DFT results

formula & symmetry & functional & remark & result & experiment \\
\hline
tetragonal Ti$_{2}$Mn$_{3}$NiC & #123 & DFT-r2SCAN & - & largest atomic magnetic moment 2.45 μ_B; μ_0M_s 0.68 T; abs(P(E$_{F}$)) 58 %; E(lowest non-FM order) − E(FM) 21 meV per magnetic atom & - \\
monoclinic PdZr$_{2}$S$_{4}$ & #8 & vdW-DF3-opt2 & - & net spin moment 0.00 Bohr magnetons per atom & - \\
monoclinic LuGeF$_{7}$ & #4 & HSE06, on the structure from r²SCAN & - & optical dielectric constant ε$_{∞}$ calculated with HSE06 2.16 & - \\
triclinic TlAl$_{2}$AsSe$_{6}$ & #1 & r²SCAN+rVV10 & without LO-TO splitting & top zone-centre optical mode 406 cm^-1 & - \\
hexagonal CoGe (cobalt monogermanide) & #189 & DFT-PBE & - & enthalpy of formation -0.22 eV per atom & - \\
monoclinic Co$_{2}$FeO$_{6}$ & #12 & DFT-r2SCAN & the magnetic order is undecided & net spin moment 0.00 Bohr magnetons per atom & - \\
monoclinic Si$_{3}$O$_{4}$NCl & #8 & DFT-HSE06 & - & calculated band-gap energy 7.02 eV & - \\
GaSiSe3 & R-3 & a calculation of effective masses (r²SCAN on HSE06+D3's structure, without spin-orbit coupling) & - & energy separation between the VBM and the opposite-spin valence band edge 0.00 eV & - \\
tetragonal BaNiS$_{2}$ & #129 & DFT-r2SCAN & - & largest atomic magnetic moment 1.09 μ_B; μ_0M_s 0.00 T; abs(P(E$_{F}$)) 0.0 %; E(lowest non-FM order) − E(FM) -48 meV per magnetic atom & - \\
tetragonal RbCrSe & #129 & r²SCAN+rVV10 & - & largest atomic magnetic moment 3.84 μ_B; μ_0M_s 0.00 T; E(lowest non-FM order) − E(FM) -374 meV per magnetic atom & - \\
orthorhombic MgSnN$_{2}$ (magnesium tin nitride) & #26 & r²SCAN+rVV10 & - & enthalpy of formation -0.56 eV per atom & - \\
trigonal Cd$_{2}$SeCl$_{2}$ & #164 & r²SCAN+rVV10 & - & enthalpy of formation -1.11 eV per atom & - \\
NOF3 & P-3m1 & r²SCAN+D4 & - & net spin moment 0.00 Bohr magnetons per atom & - \\
tsumoite (bismuth monotelluride) & - & r²SCAN+rVV10 & - & theoretical density 8.00 g/cm3; energy relative to competing phases 3 meV/atom; cohesive energy (E$_{coh}$) 2.75 eV per atom; density of states at the Fermi level 0.02 per eV per atom & density = 8.23 g/cm³ (tsumoite) \\
monoclinic MgTeO$_{4}$ & #14 & DFT-HSE06 & - & calculated E$_{g}$ (direct) 3.30 eV & - \\
half-Heusler LiMgSb & - & DFT-r2SCAN & - & enthalpy of formation -0.70 eV per atom & - \\
trigonal Na$_{2}$HfF$_{6}$ (sodium hexafluorohafnate(IV)) & #162 & DFT-r2SCAN & - & cell volume per atom 13.7 Å3/atom & - \\
cubic ZrTi$_{3}$C$_{4}$ & #221 & DFT-r2SCAN & - & calculated band-gap energy 0.00 eV & - \\
tetragonal Tl$_{2}$PbSb & #129 & DFT-r2SCAN & - & cell volume per atom 31.0 Å3/atom & - \\
rhombohedral Ac$_{2}$Al$_{2}$I & #166 & phonons alone in r²SCAN, at 300 K & - & mean free path of conduction electrons at 300 K with the r2SCAN meta-GGA 11.1 nm & - \\
monoclinic ZrSn$_{2}$S$_{6}$ & #12 & r²SCAN+rVV10 & - & cell volume per atom 23.1 Å3/atom & - \\
rhombohedral KLaBi$_{2}$O$_{6}$ & #146 & DFT-r2SCAN & - & net spin moment 0.00 Bohr magnetons per atom & - \\
orthorhombic CsAcZr$_{2}$O$_{6}$ & #51 & DFT-r2SCAN & - & cell volume per atom 14.8 Å3/atom & - \\
orthorhombic Zr$_{2}$SeBr$_{5}$ & #38 & rev-vdW-DF2 & - & theoretical density 4.46 g/cm3; energy relative to competing phases 44 meV/atom; density of states at the Fermi level 0.15 per eV per atom & - \\